Substitutional lithium on the titanium site in L12 TiPd3 (1 in every 8 substituted) was studied in OFR2, where its ΔE_sub equals 0.80 eV.
Within PET-OMat-S (machine-learned potential), SnSi3C (R3m, rhombohedral) is found to have a lowest q = 0 optical phonon frequency ν_opt (minus sign if imaginary) of 37.37 cm-1.
Co3RhAs4P4 (P1) was studied in HSE06, where its formation energy from the elements equals -0.49 eV/atom.
The (110) surface of Al2GeS (I-42d) (3.9 Å film) was studied in LDA (remark: doubtful: it includes the strain energy of another functional's geometry), where its surface energy γ equals 0.69 J m⁻².